First-principles data

W₂S₃Te (Cm); LDA; m_h* (harmonic average over directions): 0.867 m₀
Ga4Se3S (P-6m2), neutral Ga-on-Se antisite (site 3 of 3), 48-atom cell; r²SCAN+D3(BJ); mean radial shift ⟨Δr⟩ of the defect's first neighbours (negative if inward): 0.105 Å; largest displacement of a host atom: 0.172 Å
Ba₂CaIn₂Sb₄ (C2/m), neutral Sb vacancy (7-fold site), 36-atom supercell; HSE06; density of electronic states g(E) within roughly 0.4 eV on either side of the Fermi level: 0.179 states/eV per atom
Co₂PtNi₂ (001) (C2/m), slab thickness = 4.0 Å; PET-OMat-S (machine-learned potential); surface energy: 2.51 J/m2
CaBiS₂Cl (100) (C2/m), slab thickness = 19.7 Å; HSE06; VBM depth below vacuum: 5.85 eV
TaRu₃ (P6₃/mmc), neutral Ru vacancy, 24-atom supercell; HSE06; density of electronic states g(E) within roughly 0.4 eV on either side of the Fermi level: 0.786 states/eV per atom
strontium metatantalate (010) (C2/m), slab thickness = 3.9 Å; r²SCAN; electron affinity: 3.44 eV
Hg3Zn4Te7 (Cm), Al substituting for Zn (site 1 of 4), 1 in 12; HSE06 (remark: doubtful: it includes the strain energy of another functional's geometry); substitution energy E_sub: 1.20 eV
TiNb₅Co₈Ag₂ (P2/m); PET-OMat-S (machine-learned potential); mean atomic volume: 14.1 A^3/atom
Ni₇Zn (Fm-3m), Ni-site Pt (next to 12 Ni), 1/28 substitution; PBEsol; density of electronic states g(E) within roughly 0.4 eV on either side of the Fermi level: 1.268 states/eV per atom; DOS spin polarization near E_F: -45.04 %; maximum site-projected spin moment: 0.548 μB
UFe6Ge6 (P6/mmm), Si substituting for Ge (site 3 of 3), 5.56% Si; PBEsol; length of lattice vector a: 4.999 Å; c-axis lattice parameter: 8.004 Å; average bond length at the dopant site (8 nearest neighbors): 2.577 Å; ΔV/V (per-atom volumes): -0.416 %
Ti₃IrCo₂ (10-10) (P-3m1), slab thickness = 11.0 Å; BEEF-vdW; magnetic moment: 0.13 μB/atom
magnesium metagermanate (P2₁/m), sheet, 2 layers thick; r²SCAN+rVV10; VBM depth below vacuum: 8.32 eV
RaB₂SnO₆ (R-3), O-site S, 1/18 substitution; HSE06; length of lattice vector a: 5.118 Å; c-axis lattice parameter: 18.42 Å; average distance from the dopant site to its nearest neighbor: 1.854 Å; ΔV/V (per-atom volumes): 4.221 %
Mo6PtGa (Pm-3), neutral Pt vacancy, 32-atom cell; r²SCAN; mean radial shift ⟨Δr⟩ of the defect's first neighbours (negative if inward): -0.061 Å; largest displacement of a host atom: 0.062 Å
HfWS₄ (P2₁); TASK; computed bandgap energy: 0.00 eV
K₂CdCl₄ (C2/m); MACE-MPA-0 (machine-learned potential); bulk modulus B_0: 14 GPa
TiBiSe₂ (11-20) (P-6m2), slab thickness = 3.5 Å; r²SCAN (remark: doubtful); DOS spin polarization near E_F: 47.84 %
BaW4O12 (Im-3m), neutral O vacancy, 34-atom cell; HSE06; density of electronic states g(E) within roughly 0.4 eV on either side of the Fermi level: 0.210 states/eV per atom
L12 MgPt₃ (111), slab thickness = 6.8 Å; SCAN+rVV10; computed bandgap energy: 0.00 eV
Zr6RuInSi (P-6); r²SCAN+SOC; mean atomic volume: 20.9 A^3/atom
Ba₂Pd₄AuSn₃ (P-4m2), neutral Au vacancy, 40-atom supercell, referenced to the pure elements; LDA (remark: doubtful: it includes the strain energy of another functional's geometry); defect formation enthalpy ΔH_f: 1.29 eV
BaSr₂PbO₅ (P-42m); PBEsol (remark: doubtful: the cell and its end members may not have kept one structure); ΔE_mix vs. P-43m Ba₃PbO₅ and P-43m Sr₃PbO₅: 5.034 meV atom⁻¹
In₃Au₆BiSb₂ (Cm); SevenNet-l3i5 (machine-learned potential); bulk modulus B_0: 71 GPa